Relaxed structures from a DFT study of the gas-phase protolysis AlH(CH3)2 + (CH3)3CNH2 → AlH((CH3)3CNH)(CH3) + CH4

They can include metastable forms and fragments. Learned potentials proposed many of the starting structures.

A free molecule (1 Al, 5 C, 14 H and 1 N atoms, singlet), relaxed in ωB97X-D3(BJ):
21
pbc="F F F"
Al -2.036 -0.802 0.283
C -1.698 -2.503 -0.611
H -1.461 -2.36 -1.679
H -2.581 -3.159 -0.554
H -0.847 -3.048 -0.169
C 1.111 -0.54 -0.501
H 0.553 -0.786 -1.418
H 2.168 -0.398 -0.774
H 1.048 -1.401 0.183
C 0.552 0.722 0.16
C 0.661 1.904 -0.817
H 1.711 2.109 -1.086
H 0.099 1.692 -1.74
H 0.242 2.819 -0.367
C 1.355 1.033 1.433
H 2.417 1.221 1.202
H 1.293 0.191 2.14
H 0.954 1.929 1.935
N -0.854 0.503 0.51
H -1.227 1.318 0.982
H -3.462 -0.444 0.89

The reactants' complex (1 Al, 6 C, 18 H and 1 N atoms, singlet), relaxed in ωB97X-D3(BJ):
26
pbc="F F F"
Al -0.74 1.131 1.178
C 0.795 1.346 2.407
H 1.243 0.387 2.723
H 0.485 1.864 3.332
H 1.606 1.96 1.972
C -1.468 2.784 0.369
H -1.995 3.398 1.12
H -0.681 3.432 -0.061
H -2.201 2.583 -0.434
H -1.815 -0.002 1.567
C -1.157 -1.528 -1.182
H -1.514 -0.992 -2.077
H -1.851 -1.328 -0.353
H -1.172 -2.605 -1.405
C 0.261 -1.09 -0.813
C 1.22 -1.321 -1.986
H 2.243 -0.995 -1.733
H 1.263 -2.39 -2.245
H 0.892 -0.769 -2.882
C 0.752 -1.818 0.439
H 1.749 -1.457 0.741
H 0.826 -2.898 0.241
H 0.058 -1.663 1.278
N 0.213 0.375 -0.5
H -0.18 0.874 -1.295
H 1.166 0.723 -0.4
